Within DFT (r2SCAN), Lu2CCl2 (space group R-3m, #166) is found to have an average electron effective mass of 0.51 m_e.
Within DFT-PBEsol, the (111) facet of Fe (iron) (space group Fm-3m, #225) (slab thickness = 11.8 Å) (remark: doubtful) is found to have a D(E) averaged from about 0.2 eV below to about 0.2 eV above E_F of 1.601 states/eV per atom, a spin polarisation of the electronic states near the Fermi level of 1.81 % and a maximum spin magnetic moment on a single atom of 1.413 Bohr magnetons.